First-principles data

At the scalar-relativistic LDA level, the Si–S pair (neutral atoms, isolated) (lowest state found, E(AB) − E(A) − E(B)) (remark: not checked against measurements) shows an interaction energy (0.9 Å apart) of 88.10 eV, an interaction energy (1 Å apart) of 58.63 eV, an interaction energy (1.1 Å apart) of 37.26 eV, an interaction energy (1.2 Å apart) of 21.60 eV, an interaction energy (1.3 Å apart) of 10.59 eV and an interaction energy (1.4 Å apart) of 3.206 eV.

At the scalar-relativistic MP2 level, an isolated pair of neutral He and Ne atoms (lowest electronic state found, relative to the separate atoms) (remark: the same calculation in r2SCAN missed its lab check on noble gases' repulsion below 80 eV) shows an interaction energy (0.6 Å apart) of 44.23 eV, an interaction energy (0.7 Å apart) of 32.09 eV, an interaction energy (0.8 Å apart) of 22.77 eV, an interaction energy (0.9 Å apart) of 15.59 eV, an interaction energy (1 Å apart) of 10.42 eV and an interaction energy (1.1 Å apart) of 6.872 eV.

At the scalar-relativistic Hartree-Fock level, the Sb–Bi pair (neutral atoms, isolated) (lowest state found, E(AB) − E(A) − E(B)) (remark: not checked against measurements) shows an interaction energy (0.9 Å apart) of 604.5 eV, an interaction energy (1 Å apart) of 385.4 eV and an interaction energy (1.1 Å apart) of 247.5 eV.

At the scalar-relativistic LDA level, a homonuclear pair of neutral oxygen atoms in isolation (lowest state found, E(AB) − E(A) − E(B)) (remark: not checked against measurements) shows an interaction energy (0.07 Å apart) of 8405.7 eV, an interaction energy (0.1 Å apart) of 5015.4 eV, an interaction energy (0.125 Å apart) of 3517.8 eV, an interaction energy (0.15 Å apart) of 2576.4 eV, an interaction energy (0.2 Å apart) of 1519.5 eV and an interaction energy (0.25 Å apart) of 989.4 eV.

At the scalar-relativistic CCSD(T) level, the N–Ag pair (neutral atoms, isolated) (lowest state found, E(AB) − E(A) − E(B)) (remark: not checked against measurements) shows an interaction energy (0.45 Å apart) of 917.6 eV, an interaction energy (0.5 Å apart) of 681.8 eV, an interaction energy (0.6 Å apart) of 374.1 eV, an interaction energy (0.7 Å apart) of 208.6 eV, an interaction energy (0.8 Å apart) of 120.8 eV and an interaction energy (0.9 Å apart) of 72.44 eV.

According to scalar-relativistic LDA, the C–Xe pair (neutral atoms, isolated) (lowest state found, E(AB) − E(A) − E(B)) (remark: not checked against measurements) has an interaction energy (0.45 Å apart) of 935.8 eV, an interaction energy (0.5 Å apart) of 700.3 eV, an interaction energy (0.6 Å apart) of 404.0 eV, an interaction energy (0.7 Å apart) of 245.7 eV, an interaction energy (0.8 Å apart) of 158.3 eV and an interaction energy (0.9 Å apart) of 105.2 eV.

According to scalar-relativistic MP2, the Kr–Sn pair (neutral atoms, isolated) (lowest state found, E(AB) − E(A) − E(B)) (remark: not checked against measurements) has an interaction energy (1.5 Å apart) of 32.81 eV, an interaction energy (1.6 Å apart) of 22.87 eV, an interaction energy (1.8 Å apart) of 11.11 eV, an interaction energy (2 Å apart) of 5.385 eV, an interaction energy (2.2 Å apart) of 2.574 eV and an interaction energy (2.4 Å apart) of 1.182 eV.

According to scalar-relativistic r2SCAN, an isolated pair of neutral C and Br atoms (lowest electronic state found, relative to the separate atoms) (remark: not checked against measurements) has an interaction energy (0.125 Å apart) of 9935.9 eV, an interaction energy (0.15 Å apart) of 7158.0 eV, an interaction energy (0.2 Å apart) of 4099.8 eV, an interaction energy (0.25 Å apart) of 2612.9 eV, an interaction energy (0.3 Å apart) of 1789.8 eV and an interaction energy (0.35 Å apart) of 1244.4 eV.

According to scalar-relativistic CCSD(T), the H–Si pair (neutral atoms, isolated) (lowest state found, E(AB) − E(A) − E(B)) (remark: not checked against measurements) has an interaction energy (0.05 Å apart) of 2939.1 eV, an interaction energy (0.07 Å apart) of 1894.4 eV, an interaction energy (0.1 Å apart) of 1145.1 eV, an interaction energy (0.125 Å apart) of 811.6 eV, an interaction energy (0.15 Å apart) of 599.9 eV and an interaction energy (0.2 Å apart) of 357.9 eV.

At the scalar-relativistic LDA level, the Na–Ag pair (neutral atoms, isolated) (lowest state found, E(AB) − E(A) − E(B)) (remark: not checked against measurements) shows an interaction energy (0.2 Å apart) of 9465.4 eV, an interaction energy (0.25 Å apart) of 5810.6 eV, an interaction energy (0.3 Å apart) of 3805.0 eV, an interaction energy (0.35 Å apart) of 2637.8 eV, an interaction energy (0.4 Å apart) of 1897.5 eV and an interaction energy (0.45 Å apart) of 1374.6 eV.

According to scalar-relativistic PBE0, the Nb–Ru pair (neutral atoms, isolated) (lowest state found, E(AB) − E(A) − E(B)) (remark: not checked against measurements) has an interaction energy (0.7 Å apart) of 876.4 eV, an interaction energy (0.8 Å apart) of 519.0 eV, an interaction energy (0.9 Å apart) of 302.5 eV, an interaction energy (1 Å apart) of 176.8 eV, an interaction energy (1.1 Å apart) of 103.6 eV and an interaction energy (1.2 Å apart) of 59.86 eV.

At the scalar-relativistic Hartree-Fock level, the F–Cd pair (neutral atoms, isolated) (lowest state found, E(AB) − E(A) − E(B)) (remark: not checked against measurements) shows an interaction energy (0.2 Å apart) of 8081.1 eV, an interaction energy (0.25 Å apart) of 4981.4 eV, an interaction energy (0.3 Å apart) of 3256.6 eV, an interaction energy (0.35 Å apart) of 2249.4 eV, an interaction energy (0.4 Å apart) of 1619.4 eV and an interaction energy (0.45 Å apart) of 1183.2 eV.

According to scalar-relativistic MP2, the Cu–I pair (neutral atoms, isolated) (lowest state found, E(AB) − E(A) − E(B)) (remark: not checked against measurements) has an interaction energy (1.8 Å apart) of 0.156 eV, an interaction energy (2 Å apart) of -2.432 eV and an interaction energy (2.2 Å apart) of -3.205 eV.

According to scalar-relativistic CCSD(T), the Na–Sb pair (neutral atoms, isolated) (lowest state found, E(AB) − E(A) − E(B)) (remark: not checked against measurements) has an interaction energy (1.8 Å apart) of 5.141 eV, an interaction energy (2 Å apart) of 2.385 eV, an interaction energy (2.2 Å apart) of 0.583 eV, an interaction energy (2.4 Å apart) of -0.409 eV and an interaction energy (2.6 Å apart) of -0.894 eV.

At the scalar-relativistic MP2 level, the N–Ga pair (neutral atoms, isolated) (lowest state found, E(AB) − E(A) − E(B)) (remark: not checked against measurements) shows an interaction energy (0.4 Å apart) of 861.2 eV, an interaction energy (0.45 Å apart) of 603.1 eV, an interaction energy (0.5 Å apart) of 430.7 eV, an interaction energy (0.6 Å apart) of 233.1 eV, an interaction energy (0.7 Å apart) of 134.7 eV and an interaction energy (0.8 Å apart) of 80.92 eV.

At the scalar-relativistic r2SCAN level, the Ge–Kr pair (neutral atoms, isolated) (lowest state found, E(AB) − E(A) − E(B)) (remark: not checked against measurements) shows an interaction energy (0.6 Å apart) of 1051.7 eV, an interaction energy (0.7 Å apart) of 584.4 eV, an interaction energy (0.8 Å apart) of 341.9 eV, an interaction energy (0.9 Å apart) of 212.5 eV, an interaction energy (1 Å apart) of 138.3 eV and an interaction energy (1.1 Å apart) of 92.49 eV.

At the scalar-relativistic CCSD(T) level, the Cu–Rh pair (neutral atoms, isolated) (lowest state found, E(AB) − E(A) − E(B)) (remark: not checked against measurements) shows an interaction energy (0.8 Å apart) of 335.5 eV, an interaction energy (0.9 Å apart) of 204.0 eV, an interaction energy (1 Å apart) of 126.1 eV, an interaction energy (1.1 Å apart) of 77.98 eV, an interaction energy (1.2 Å apart) of 48.01 eV and an interaction energy (1.3 Å apart) of 29.36 eV.

At the scalar-relativistic Hartree-Fock level, an isolated pair of neutral Li and O atoms (lowest electronic state found, relative to the separate atoms) (remark: not checked against measurements) shows an interaction energy (1.2 Å apart) of 0.636 eV and an interaction energy (1.3 Å apart) of -0.529 eV.

According to scalar-relativistic PBE0, the O–Pt pair (neutral atoms, isolated) (lowest state found, E(AB) − E(A) − E(B)) (remark: not checked against measurements; lacks spin-orbit coupling, which matters here) has an interaction energy (1.4 Å apart) of 0.032 eV and an interaction energy (1.5 Å apart) of -2.585 eV.

At the scalar-relativistic ωB97M-V level, the F–Ti pair (neutral atoms, isolated) (lowest state found, E(AB) − E(A) − E(B)) (remark: not checked against measurements) shows an interaction energy (1.5 Å apart) of -4.190 eV.

At the scalar-relativistic CCSD(T) level, an isolated pair of neutral Na and Ba atoms (lowest electronic state found, relative to the separate atoms) (remark: not checked against measurements; less sure, as one determinant describes the pair poorly) shows an interaction energy (2 Å apart) of 5.049 eV, an interaction energy (2.2 Å apart) of 3.125 eV, an interaction energy (2.4 Å apart) of 2.059 eV and an interaction energy (2.6 Å apart) of 1.416 eV.

According to scalar-relativistic CCSD(T), an isolated pair of neutral He and Ag atoms (lowest electronic state found, relative to the separate atoms) (remark: not checked against measurements) has an interaction energy (0.7 Å apart) of 70.77 eV, an interaction energy (0.8 Å apart) of 43.98 eV, an interaction energy (0.9 Å apart) of 27.77 eV, an interaction energy (1 Å apart) of 17.62 eV, an interaction energy (1.1 Å apart) of 11.24 eV and an interaction energy (1.2 Å apart) of 7.251 eV.

At the scalar-relativistic PBE0 level, the N–Ar pair (neutral atoms, isolated) (lowest state found, E(AB) − E(A) − E(B)) (remark: not checked against measurements) shows an interaction energy (0.1 Å apart) of 9424.3 eV, an interaction energy (0.125 Å apart) of 6627.2 eV, an interaction energy (0.15 Å apart) of 4906.1 eV, an interaction energy (0.2 Å apart) of 2938.1 eV, an interaction energy (0.25 Å apart) of 1870.3 eV and an interaction energy (0.3 Å apart) of 1242.4 eV.

According to scalar-relativistic PBE0, an isolated pair of neutral Co and Hg atoms (lowest electronic state found, relative to the separate atoms) (remark: not checked against measurements) has an interaction energy (2.4 Å apart) of -0.031 eV.

According to scalar-relativistic LDA, an isolated pair of neutral Cl and Cu atoms (lowest electronic state found, relative to the separate atoms) (remark: not checked against measurements) has an interaction energy (1.1 Å apart) of 34.96 eV, an interaction energy (1.2 Å apart) of 20.40 eV, an interaction energy (1.3 Å apart) of 10.84 eV, an interaction energy (1.4 Å apart) of 4.606 eV, an interaction energy (1.5 Å apart) of 0.630 eV and an interaction energy (1.6 Å apart) of -1.825 eV.

At the scalar-relativistic Hartree-Fock level, an isolated pair of neutral Co and Tl atoms (lowest electronic state found, relative to the separate atoms) (remark: not checked against measurements; lacks spin-orbit coupling, which matters here) shows an interaction energy (1 Å apart) of 189.6 eV, an interaction energy (1.1 Å apart) of 124.7 eV, an interaction energy (1.2 Å apart) of 83.56 eV, an interaction energy (1.3 Å apart) of 56.36 eV, an interaction energy (1.4 Å apart) of 38.03 eV and an interaction energy (1.5 Å apart) of 25.71 eV.

At the scalar-relativistic LDA level, the Mo–Te pair (neutral atoms, isolated) (lowest state found, E(AB) − E(A) − E(B)) (remark: not checked against measurements) shows an interaction energy (2.4 Å apart) of -3.726 eV.

According to scalar-relativistic CCSD(T), the Li–Br pair (neutral atoms, isolated) (lowest state found, E(AB) − E(A) − E(B)) (remark: not checked against measurements) has an interaction energy (0.45 Å apart) of 350.9 eV, an interaction energy (0.5 Å apart) of 262.6 eV, an interaction energy (0.6 Å apart) of 150.6 eV, an interaction energy (0.7 Å apart) of 91.05 eV, an interaction energy (0.8 Å apart) of 58.40 eV and an interaction energy (0.9 Å apart) of 39.34 eV.

According to scalar-relativistic r2SCAN, an isolated pair of neutral Cr and Mo atoms (lowest electronic state found, relative to the separate atoms) (remark: not checked against measurements) has an interaction energy (0.6 Å apart) of 940.2 eV, an interaction energy (0.7 Å apart) of 525.7 eV, an interaction energy (0.8 Å apart) of 290.6 eV, an interaction energy (0.9 Å apart) of 164.4 eV, an interaction energy (1 Å apart) of 94.46 eV and an interaction energy (1.1 Å apart) of 54.03 eV.

At the scalar-relativistic Hartree-Fock level, an isolated pair of neutral Ti and Sn atoms (lowest electronic state found, relative to the separate atoms) (remark: not checked against measurements) shows an interaction energy (0.25 Å apart) of 11240.2 eV, an interaction energy (0.3 Å apart) of 7282.9 eV, an interaction energy (0.35 Å apart) of 4908.3 eV, an interaction energy (0.4 Å apart) of 3441.9 eV, an interaction energy (0.45 Å apart) of 2495.3 eV and an interaction energy (0.5 Å apart) of 1861.0 eV.

According to scalar-relativistic r2SCAN, the Se–Ta pair (neutral atoms, isolated) (lowest state found, E(AB) − E(A) − E(B)) (remark: not checked against measurements; lacks spin-orbit coupling, which matters here) has an interaction energy (1.6 Å apart) of 9.285 eV, an interaction energy (1.8 Å apart) of -0.321 eV and an interaction energy (2 Å apart) of -4.130 eV.

At the scalar-relativistic PBE0 level, an isolated pair of neutral Na and Mn atoms (lowest electronic state found, relative to the separate atoms) (remark: not checked against measurements) shows an interaction energy (1 Å apart) of 55.51 eV, an interaction energy (1.1 Å apart) of 36.45 eV, an interaction energy (1.2 Å apart) of 24.17 eV, an interaction energy (1.3 Å apart) of 16.34 eV, an interaction energy (1.4 Å apart) of 11.23 eV and an interaction energy (1.5 Å apart) of 7.913 eV.